Simulation summary

yttrium orthoarsenate (YAsO4) (space group #14) by r2SCAN => electron effective mass mn* (density of states) 0.50 m₀, effective density of states in the conduction band at room temperature 8.8e+18 cm^-3, energy of the next conduction band above the lowest one 0.86 eV, mh 12 m₀, hole DOS mass mdh 14 m₀, effective density of states in the valence band at room temperature 1.3e+21 cm^-3
Pb2TbUS6 (space group #146) by r²SCAN+rVV10 (remark: 4f levels left out) => hull distance 50 meV/atom, mass per unit volume 6.25 g/cm^3, total moment (4f moments not included) 0.00 μB per formula unit, formation energy with SOC -1.328 eV/atom
TaW3 (space group Cm) by r2SCAN => bulk modulus K 290 GPa
ZrTiMoPd (space group #216) by r2SCAN (remark: metallic, and in good metals electrons carry most of the heat) => κel at room temperature from the Wiedemann–Franz relation 59 W m⁻¹ K⁻¹, bulk-to-shear modulus ratio 2.46, longitudinal speed of sound 5.57 km s⁻¹, transverse sound velocity 2.86 km s⁻¹, average sound velocity 3.20 km s⁻¹, T_Debye 372 K, κ_min 0.96 W m⁻¹ K⁻¹
Ho7Rh3 (space group #186) by r2SCAN => ε″ (interband, 3 eV) 15, ε″ (interband, 5 eV) 5.1
Rb3Mo2Br9 (space group #194) by r²SCAN+U+rVV10 => electron band mass 2.20 m₀
Pd2Zn3Al2 (space group #12) by r2SCAN => bulk modulus K 138 GPa
Zr2Pd9In (space group #123) by r2SCAN => ħω_p 3.05 eV, root-mean-square Fermi velocity 5.18 ×10⁵ m/s, product of electrical resistivity ρ and carrier mean free path λ 29.6 ×10⁻¹⁶ Ω m², lowest plasma frequency ωp 2.79 eV, highest plasma frequency ωp in any direction 3.17 eV, product of bulk resistivity and mean free path (ρ0λ) along the optimal axis 26.7 ×10⁻¹⁶ Ω m²
ludlamite Fe3(PO4)2·4H2O by r²SCAN+U => hull distance 0.0 meV/atom, mass per unit volume 3.17 g/cm^3 [observed: density 3.21 g/cm³ (ludlamite, calculated from X-ray cell)]
Y2As (space group #63) by r²SCAN+rVV10 => ε″ (interband, 0.5 eV) 30, ε″ (interband, 0.75 eV) 31, ε″ (interband, 1 eV) 25, ε″ (interband, 1.25 eV) 20, ε″ (interband, 1.5 eV) 14, ε″ (interband, 2 eV) 11
HfZrBiSb (space group #164) by r²SCAN+rVV10 => ħω_p 2.29 eV, root-mean-square Fermi velocity 3.77 ×10⁵ m/s, product of electrical resistivity ρ and carrier mean free path λ 37.8 ×10⁻¹⁶ Ω m², lowest plasma frequency ωp 1.82 eV, highest plasma frequency ωp in any direction 2.49 eV, product of bulk resistivity and mean free path (ρ0λ) along the optimal axis 32.8 ×10⁻¹⁶ Ω m²
Co5Zn4 (space group #139) by r2SCAN => minimum Co–Zn interatomic distance 2.49 angstrom